DFT results

Calculations on MoCu₆ (space group P-1, #2) (no spin) with DFT (r2SCAN) yield an energy of formation of 0.1 eV per atom.
With DFT (PBEsol), we obtain for Ti₂MoFe₆ (space group R-3m, #166) (remark: the magnetic order is undecided) a largest atomic moment of 1.38 μB, a magnetisation of 0.00 T, a size of the spin polarisation at Fermi level of 0.00 % and a lead of parallel spins over the best other order of -9 meV per magnetic atom.
Calculations on CaSnNbN₃ (space group Cc, #9) (no spin) with DFT (r2SCAN) yield a density of 4.21 g/cm³ and a cohesive energy of 5.18 eV/atom.
Calculations on FeMoF₆ (space group Pmn2₁, #31) with r2SCAN+U yield a density of 3.47 g/cm³ and an energy above competing phases of 24 meV/atom.
With r2SCAN+rVV10, we obtain for SnNbF₆ (space group Immm, #71) a density of 4.71 g/cm³, an energy above competing phases of 12 meV/atom and a cohesive energy of 4.93 eV/atom.
Calculations on Sr₂ZnSiS₅ (space group Pbca, #61) with DFT (r2SCAN) yield a calculated band gap of 3.4 eV.
Calculations on ZrTi₂Cr₃Ge₃ (space group Amm2, #38) (double counting: fixed, bands: pbesol, kelvin: 600) with PBEsol+DMFT at 600 K with a fixed double counting yield a magnetic ions' share of the states at the poorer edge of the gap by DMFT, taken as 0 if there is no gap or a wide band sets it of 0.00 %.
Calculations on Pd3C2 (space group C2/m) with DFT (r2SCAN) (remark: the magnetic order is undecided) yield a largest atomic moment of 0.33 μB, a magnetisation of 0.08 T, a size of the spin polarisation at Fermi level of 51 % and a lead of parallel spins over the best other order of 0.0 meV per magnetic atom.